Simulation summary

CaLaZnTaO6 (space group Cm) was studied in r2SCAN, where its static dielectric constant equals 46.5.
Fr2PdH6 (space group Fm-3m) (at 2 GPa) was studied in PBEsol, where its static dielectric constant equals 5.6.
Within r2SCAN, Sr2AlAsO6 (space group Fm-3m) (-1% [111] uniaxial strain) is found to have a static dielectric constant of 16.6.
the zinc zirconium oxide Zn2ZrO4 (space group Imma) was studied in r2SCAN, where its static dielectric constant equals 18.2.
FrCuS (space group Cmcm) was studied in r2SCAN, where its static dielectric constant equals 7.4.
the cesium rubidium copper antimonide Cs3Rb2CuSb2 (space group R-3m) (shear strain of +1.5% between the [0001] and [11-20] directions) was studied in PBEsol, where its static dielectric constant equals 14.7.
Pb3CdSe4 (space group C2/m) (-1.5% biaxial strain in the (010) plane) was studied in r2SCAN (remark: doubtful), where its static dielectric constant equals 109.9.
Within r2SCAN, Lu2Se3 (space group C2/c) is found to have a static dielectric constant of 17.0.